{"formula": "Hg4ZnS4Se", "sg": "R3m", "case": "on the lattice of Cd4ZnS4Se", "xc": "MACE-MPA-0 (machine-learned potential)", "lowest q = 0 optical phonon frequency ν_opt (minus sign if imaginary) [1/cm]": 19.32}
{"formula": "VRuCuAu", "sg": "Pmmm", "xc": "r²SCAN", "remark": "doubtful", "lowest q = 0 optical phonon frequency ν_opt (minus sign if imaginary) [1/cm]": 108.2}
{"formula": "In7Sb2", "sg": "P-31m", "xc": "PET-OMat-S (machine-learned potential)", "lowest q = 0 optical phonon frequency ν_opt (minus sign if imaginary) [1/cm]": 18.62}
{"formula": "TiNi2Si2", "sg": "I4/mmm", "xc": "HISS", "lowest q = 0 optical phonon frequency ν_opt (minus sign if imaginary) [1/cm]": 148.6}
{"formula": "ordered Ga0.5Al0.5Sb", "sg": "P2_1/m", "xc": "r²SCAN", "lowest q = 0 optical phonon frequency ν_opt (minus sign if imaginary) [1/cm]": 38.34, "direction-averaged lattice contribution to the thermal conductivity at 300 K [W/(m K)]": 21.32, "average lattice thermal conductivity of the isotopically pure crystal at 300 K [W/(m K)]": 21.80}
{"formula": "ordered Rb2Se0.5Te0.5", "sg": "R-3m", "xc": "r2SCAN+D4", "lowest q = 0 optical phonon frequency ν_opt (minus sign if imaginary) [1/cm]": 34.39, "ε_∞ (isotropic average)": 3.168, "orientationally averaged refractive index in the long-wavelength limit": 1.780, "linear birefringence (e-ray index minus o-ray index)": 0.001}
{"formula": "MgYSn2", "sg": "P4/mmm", "case": "+1.5% [001]/[110] shear strain", "xc": "PBEsol", "lowest q = 0 optical phonon frequency ν_opt (minus sign if imaginary) [1/cm]": 85.67}
{"formula": "SrLaAg2Bi2", "sg": "P-3m1", "xc": "r²SCAN", "lowest q = 0 optical phonon frequency ν_opt (minus sign if imaginary) [1/cm]": 44.12}
{"formula": "MoCo2", "sg": "Immm", "case": "(001) biaxial strain, ε = +1%", "xc": "PBEsol", "lowest q = 0 optical phonon frequency ν_opt (minus sign if imaginary) [1/cm]": 142.8}
{"formula": "ordered Hg0.25Cd0.75S0.25Te0.75", "sg": "Amm2", "xc": "PBEsol", "lowest q = 0 optical phonon frequency ν_opt (minus sign if imaginary) [1/cm]": 21.55}
{"formula": "CrNi5", "sg": "Cmmm", "xc": "PBEsol", "lowest q = 0 optical phonon frequency ν_opt (minus sign if imaginary) [1/cm]": 186.0}
{"formula": "Nb2PtAl3", "sg": "P6_3/mmc", "xc": "HSE06", "lowest q = 0 optical phonon frequency ν_opt (minus sign if imaginary) [1/cm]": 85.87}